Computed values

Compound  Space group  Case  Method  Remark  Result
ordered Nb3Al0.5Ga0.5  Pm-3, cubic  -  r²SCAN  -  density of states N(E) averaged over approximately EF ± 0.4 eV 1.180 states/eV per atom
RbNbI4Cl2  P-1, triclinic  -  DFT-LDA  -  atomic volume 31.8 Å3/atom
Fe2PdNi6  C2/m, monoclinic  -  EAM (force field)  -  atomic volume 11.6 Å3/atom
NbCoGe  P6_3mc, hexagonal  -  GGA-PBEsol  -  ΔHf -0.51 eV per atom
SrLa4Ag5  P4/mmm, tetragonal  (110)-oriented surface, 10.7 Å film  PET-MAD-S 1.6 (machine-learned potential)  doubtful: the cells may differ in a second way, such as a distortion that only some of them made, so their differences needn't come from the stated change  γ_surf 0.72 J/m^2
Co2Pt2Ni3  R3m, rhombohedral  (11-20)-oriented surface, 5.2 Å film  r²SCAN  -  mean NN distance 2.392 Å; film thickness (nucleus to nucleus) 4.104 Å; minimum nearest-neighbour distance 2.289 Å
Sc9Al3O2  P-3m1  -  MGGAC  -  density of states N(E) averaged over approximately EF ± 0.4 eV 0.825 states/eV per atom
TaW3Se6Te2  Pmm2, orthorhombic  Bi_{Se} (site 1 of 3), 4.17% Bi  r²SCAN+D3(BJ)  -  density of states N(E) averaged over approximately EF ± 0.4 eV 0.340 states/eV per atom
ScHfIr2  I4/mmm, tetragonal  (100)-oriented surface, 8.8 Å film  HSE  -  theoretical band-gap energy 0.00 eV
Hf6CN2  P-31m, trigonal  (11-20)-oriented surface, 5.6 Å film  vdW-DF3-opt2  doubtful: it includes the strain energy of another functional's geometry  γ_surf 2.69 J/m^2
Mg2Ir2Si  P4/mbm, tetragonal  (100)-oriented surface, 12.2 Å film  r²SCAN+SOC  -  work function Φ 4.04 eV
RuB  P-6m2, hexagonal  Mo_{Ru}, 1 in 18  HSE  -  substitution energy 0.97 eV
Ga3Al3N5P  Pm, monoclinic  neutral V_{N} (site 4 of 5), 24-atom cell, from the pure elements  HSE  doubtful: it includes the strain energy of another functional's geometry  formation enthalpy 3.48 eV
LaNiRuGe2  I-4m2, tetragonal  (100)-oriented surface, 8.1 Å film  SOGGA  doubtful: it includes the strain energy of another functional's geometry  γ_surf 1.67 J/m^2
ordered ZnSe0.2Te0.8  Cm, monoclinic  -  PET-MAD-S 1.6 (machine-learned potential)  -  Hill-averaged shear modulus GH 25.43 GPa; VRH-averaged elastic modulus E 65.01 GPa; Poisson's ratio (Voigt–Reuss–Hill average) 0.278; longitudinal sound velocity vl (polycrystalline) 3.853 km/s; shear sound speed (polycrystalline) 2.135 km/s; elastic Debye temperature θD 235.2 K
BaSrCa2Sb2O  I4mm, tetragonal  (100)-oriented surface, 9.6 Å film  HISS  -  theoretical smallest direct gap 0.705 eV
Hf5C4N  C2/m, monoclinic  (100)-oriented surface, 4.7 Å film  BEEF-vdW  -  density of states N(E) averaged over approximately EF ± 0.2 eV 0.887 states/eV per atom
Mg2AgAlSe4  I-42m, tetragonal  (100)-oriented surface, 11.9 Å film  r²SCAN  -  theoretical band-gap energy 1.58 eV
ZrPtSe2Te2  P3m1, trigonal  As_{Se} (next to 3 Zr), 1 in 8  rVV10  -  substitution energy 1.17 eV
FeBiO4  Cmmm, orthorhombic  -  PBEsol+DMFT  -  maximum long-time d-shell magnetic moment in the paramagnetic phase 4.659 μB; maximum short-time (τ = 0) d-shell moment 4.694 μB
Ca6NiAs2  P-62m  (10-10) surface, 20.4 Å film  HISS  -  theoretical band-gap energy 0.00 eV
Ca2GeS4  Fddd, orthorhombic  -  PET-OMat-S (machine-learned potential)  -  compression modulus 44 GPa
Sc4Zn3Si  R-3m, rhombohedral  neutral Sc_{Zn} (next to 8 Sc, 3 Si and 3 Zn), 32-atom cell, from the pure elements  PET-MAD-S 1.6 (machine-learned potential)  -  formation enthalpy 1.22 eV
YNiIn  P31m, trigonal  Ti_{Y}, 1 in 9  rev-vdW-DF2  -  density of states N(E) averaged over approximately EF ± 0.4 eV 0.702 states/eV per atom
inverse perovskite Sr3GeO  Pnma, orthorhombic  (001)-oriented surface, 14.1 Å film  HSE  doubtful: it includes the strain energy of another functional's geometry  γ_surf 0.60 J/m^2
ordered In0.25Ga0.5Al0.25P  P3m1, trigonal  neutral V_{Ga} (site 1 of 2), 32-atom cell  HSE  doubtful: the moment doesn't fit the electron count, so bands are partly filled on this k-mesh  theoretical widest band gap in the vicinity of the Fermi level 0.839 eV; theoretical HOMO-LUMO energy gap ΔEHL 0.000 eV; net spin magnetisation per cell 2 μB; largest on-site spin moment 0.250 μB
Sc4Ag2HgAl  C2/m, monoclinic  -  r²SCAN  -  atomic volume 20.3 Å3/atom
V7Cr  I4/mmm  (100) surface, 10.4 Å film  r²SCAN+rVV10  -  density of states N(E) averaged over approximately EF ± 0.2 eV 1.460 states/eV per atom
Ti2MoAu  P4/mmm, tetragonal  (110)-oriented surface, 6.8 Å film  r²SCAN+SOC  -  γ_surf 2.08 J/m^2
CdGaAsSe  R3m, rhombohedral  -  GGA-PBEsol  -  compression modulus 59 GPa
Zr3C2  R-3m, rhombohedral  neutral H_{i}, 35-atom cell, C-rich  AM05  doubtful: it includes the strain energy of another functional's geometry  formation enthalpy -0.81 eV
Ba3La4O9  R3, rhombohedral  S_{O} (site 3 of 3), 1 in 18  PBEsol+D3(BJ)  doubtful: it includes the strain energy of another functional's geometry  substitution energy 1.71 eV